Compound  Method  Result
Fm-3m Al(110) on Fm-3m Li2S(111)  r2SCAN+rVV10  minimum atom–atom distance between film and substrate 2.60 Å; interface dipole potential step ΔV 1.34 eV
Pnma CoB(001) on P42/mnm TiO2(110)  r2SCAN+rVV10  minimum atom–atom distance between film and substrate 1.39 Å; interface dipole potential step ΔV -0.265 eV
cubic TiN(100) on cubic GaN(100)  r2SCAN+rVV10  minimum atom–atom distance between film and substrate 1.81 Å; interface dipole potential step ΔV -4.63 eV
rhombohedral Ni3Se2(10-11) on rhombohedral Ba3V2O8(0001)  r2SCAN+rVV10  minimum atom–atom distance between film and substrate 3.35 Å; interface dipole potential step ΔV 0.675 eV
orthorhombic Ag3Sn(001) on rhombohedral CuAlO2(01-12)  r2SCAN+rVV10  minimum atom–atom distance between film and substrate 2.42 Å; interface dipole potential step ΔV 0.407 eV
tetragonal AgTaF6(001) on cubic In2O3(100)  r2SCAN+rVV10  minimum atom–atom distance between film and substrate 1.90 Å
cubic HfRu(110) on cubic CdF2(110), coincidence cell 3  r2SCAN+rVV10  minimum atom–atom distance between film and substrate 2.06 Å; interface dipole potential step ΔV 0.781 eV
cubic Co(110) on monoclinic V2O5(001)  r2SCAN+rVV10  minimum atom–atom distance between film and substrate 1.81 Å; interface dipole potential step ΔV -2.76 eV
rhombohedral Ba2BiSbO6(01-12) on tetragonal PbTiO3(210)  r2SCAN+rVV10  minimum atom–atom distance between film and substrate 1.81 Å
orthorhombic Y4C5(010) on cubic Li2Se(111)  r2SCAN+rVV10  minimum atom–atom distance between film and substrate 2.08 Å; interface dipole potential step ΔV 0.274 eV
cubic ScAl3(111) on cubic BaF2(111)  r2SCAN+rVV10  minimum atom–atom distance between film and substrate 1.94 Å; interface dipole potential step ΔV 2.03 eV
cubic Cu(111) on cubic CaF2(111)  r2SCAN+rVV10  minimum atom–atom distance between film and substrate 2.47 Å; interface dipole potential step ΔV 0.899 eV
cubic TiW(100) [bcc (100)] on cubic BAs(100), coincidence cell 2  r2SCAN+rVV10  minimum atom–atom distance between film and substrate 2.24 Å
orthorhombic V2C(111) on cubic MgO(100)  r2SCAN+rVV10  minimum atom–atom distance between film and substrate 1.94 Å; interface dipole potential step ΔV 1.82 eV
cubic TiN(100) on cubic CdF2(110)  r2SCAN+rVV10  minimum atom–atom distance between film and substrate 1.95 Å; interface dipole potential step ΔV -0.996 eV
trigonal Ag2F(10-10) on rhombohedral Al2O3(11-23)  r2SCAN+rVV10  minimum atom–atom distance between film and substrate 1.71 Å; interface dipole potential step ΔV 0.0327 eV